When CsCl-type NiBe is calculated with PBE, the D(E) averaged from about 0.2 eV below to about 0.2 eV above E_F is 0.484 states/eV per atom, the Fermi velocity averaged over the Fermi surface is 4.246 10⁵ m/s, the unscreened plasma energy averaged over polarisation directions is 6.444 eV and the direction-averaged ρλ is 6.779 10⁻¹⁶ Ω m².
We ran r²SCAN on Zr3PtSi4 in Pm and found that its D(E) averaged from about 0.2 eV below to about 0.2 eV above E_F is 0.471 states/eV per atom.
We ran SCAN on orthorhombic ordered Zr₀.₅Hf₀.₅N in Pmmn and found that its D(E) averaged from about 0.2 eV below to about 0.2 eV above E_F is 0.264 states/eV per atom.
When Pd3Cu3Sb2 in R-3m (at 4 GPa) is calculated with PBE, the D(E) averaged from about 0.2 eV below to about 0.2 eV above E_F is 0.375 states/eV per atom.
We ran PBE on Pt4PbBi2Sb in Pmm2 (+1.5% biaxial strain in the (001) plane) and found that its D(E) averaged from about 0.2 eV below to about 0.2 eV above E_F is 0.482 states/eV per atom and its mean in-plane stress σ_∥ (positive = tensile) is 2.023 GPa.
We ran PBE on cubic Ni₃Si in Pm3̄m (ε_biax = +2.4% in the (111) plane) (remark: doubtful) and found that its D(E) averaged from about 0.2 eV below to about 0.2 eV above E_F is 0.477 states/eV per atom.
We ran PBE on trigonal HfZr₂N₃ in P3̄m1 (in the Zr₂TiN₃ lattice) and found that its D(E) averaged from about 0.2 eV below to about 0.2 eV above E_F is 0.282 states/eV per atom.
When monoclinic Ta₃Zr₂C₅ in C2/m (ε_biax = +0.75% in the (001) plane) is calculated with PBEsol, the D(E) averaged from about 0.2 eV below to about 0.2 eV above E_F is 0.296 states/eV per atom, the strain energy per atom is 2.581 meV/atom and the mean in-plane stress σ_∥ (positive = tensile) is 4.796 GPa.
When monoclinic Si₅C₃ in Pm is calculated with rev-vdW-DF2, the D(E) averaged from about 0.2 eV below to about 0.2 eV above E_F is 0.126 states/eV per atom.
When GeOSe in P4/nmm (on the lattice of ZrOSe) is calculated with RPBE, the D(E) averaged from about 0.2 eV below to about 0.2 eV above E_F is 0.491 states/eV per atom.
When Cu3CoN in R3m (on the lattice of Ni3CoN) is calculated with PBEsol, the D(E) averaged from about 0.2 eV below to about 0.2 eV above E_F is 0.731 states/eV per atom, the DOS spin polarization near E_F is -6.96 % and the maximum local spin moment is 0.288 Bohr magnetons.
We ran PBEsol on cubic VSc₃KP₄ in P4̄3m and found that its D(E) averaged from about 0.2 eV below to about 0.2 eV above E_F is 1.091 states/eV per atom.
We ran PBEsol on tetragonal NbTiBa₂O₆ in P4/mmm (in the Sr₂TiNbO₆ lattice) and found that its D(E) averaged from about 0.2 eV below to about 0.2 eV above E_F is 0.188 states/eV per atom.
When Zr6NiTe2 in P-62m (+3.6% biaxial strain in the (0001) plane) is calculated with PBEsol, the D(E) averaged from about 0.2 eV below to about 0.2 eV above E_F is 0.728 states/eV per atom, the strain energy per atom is 33.95 meV/atom and the mean in-plane stress σ_∥ (positive = tensile) is 6.852 GPa.
We ran optB88-vdW on Ge3C in P63mc (+2.25% biaxial strain in the (0001) plane) and found that its D(E) averaged from about 0.2 eV below to about 0.2 eV above E_F is 0.138 states/eV per atom.
We ran SCAN on L10 CuAu in P4/mmm and found that its D(E) averaged from about 0.2 eV below to about 0.2 eV above E_F is 0.293 states/eV per atom and its Fermi velocity averaged over the Fermi surface is 11.08 10⁵ m/s.
We ran PBEsol on cubic Laves phase Al₂Y (at 2 GPa) and found that its D(E) averaged from about 0.2 eV below to about 0.2 eV above E_F is 0.621 states/eV per atom.
When orthorhombic VWC₂ in Pmm2 is calculated with TPSS, the D(E) averaged from about 0.2 eV below to about 0.2 eV above E_F is 0.730 states/eV per atom and the Fermi velocity averaged over the Fermi surface is 3.011 10⁵ m/s.
We ran PBE on orthorhombic HgNiLaSi in Cmmm and found that its D(E) averaged from about 0.2 eV below to about 0.2 eV above E_F is 0.682 states/eV per atom.
We ran r²SCAN on rhombohedral Ga₂NP in R3m (at 12 GPa) and found that its D(E) averaged from about 0.2 eV below to about 0.2 eV above E_F is 0.054 states/eV per atom.
We ran PBE on MoWN2 in Pmm2 and found that its D(E) averaged from about 0.2 eV below to about 0.2 eV above E_F is 0.501 states/eV per atom and its Fermi velocity averaged over the Fermi surface is 5.531 10⁵ m/s.
We ran PBE on trigonal Al₃CuCo in P3m1 and found that its D(E) averaged from about 0.2 eV below to about 0.2 eV above E_F is 0.273 states/eV per atom.
When TaFe2 in Fd-3m (on the lattice of ZrFe2) is calculated with r²SCAN, the D(E) averaged from about 0.2 eV below to about 0.2 eV above E_F is 1.107 states/eV per atom, the DOS spin polarization near E_F is 46.89 % and the maximum local spin moment is 2.591 Bohr magnetons.
We ran r²SCAN on fluorite-type NiSi₂ and found that its D(E) averaged from about 0.2 eV below to about 0.2 eV above E_F is 0.266 states/eV per atom and its Fermi velocity averaged over the Fermi surface is 6.688 10⁵ m/s.
We ran PBE+D3(BJ) on tetragonal Bi₂S₂Te in I4/mmm (at 2 GPa) (remark: doubtful) and found that its D(E) averaged from about 0.2 eV below to about 0.2 eV above E_F is 0.090 states/eV per atom.
We ran WC on hexagonal TaLiNCl in P6̄m2 and found that its D(E) averaged from about 0.2 eV below to about 0.2 eV above E_F is 0.526 states/eV per atom.
We ran PBEsol on orthorhombic ordered Zr₀.₅Ti₀.₅Si₀.₅Ge₀.₅ in Pmmm and found that its D(E) averaged from about 0.2 eV below to about 0.2 eV above E_F is 0.526 states/eV per atom and its Fermi velocity averaged over the Fermi surface is 3.941 10⁵ m/s.
We ran LDA on Ag6InSn in P4/mmm (-3% biaxial strain in the (001) plane) and found that its D(E) averaged from about 0.2 eV below to about 0.2 eV above E_F is 0.292 states/eV per atom.
We ran PBE on tetragonal TiCrN₂ in P4/mmm and found that its D(E) averaged from about 0.2 eV below to about 0.2 eV above E_F is 0.345 states/eV per atom, its Fermi velocity averaged over the Fermi surface is 5.386 10⁵ m/s, its DOS spin polarization near E_F is -14.52 % and its maximum local spin moment is 2.321 Bohr magnetons.
When orthorhombic WTaN₂ in Imm2 (+6.75% shear, axes [100] and [001]) is calculated with PBEsol, the D(E) averaged from about 0.2 eV below to about 0.2 eV above E_F is 0.355 states/eV per atom and the Fermi velocity averaged over the Fermi surface is 5.323 10⁵ m/s.
We ran PBE+D3(BJ) on trigonal Bi₃InGa₂ in P3̄m1 (remark: doubtful: the k-mesh, or the interpolation on it, may be too coarse) and found that its D(E) averaged from about 0.2 eV below to about 0.2 eV above E_F is 0.530 states/eV per atom.
We ran r²SCAN on L10 NiFe in P4/mmm (+1% uniaxial strain along [001]) and found that its D(E) averaged from about 0.2 eV below to about 0.2 eV above E_F is 0.607 states/eV per atom, its Fermi velocity averaged over the Fermi surface is 5.016 10⁵ m/s, its DOS spin polarization near E_F is -52.02 %, its maximum local spin moment is 2.906 Bohr magnetons, its strain energy per atom is 0.389 meV/atom and its stress along the uniaxial loading direction (positive for tension) is 1.671 GPa. As measured, unstrained Fe0.5Ni0.5 (alloy, Fm-3m) has an ordered moment of 2.6 μB (for Fe, neutron diffraction and magnetometry).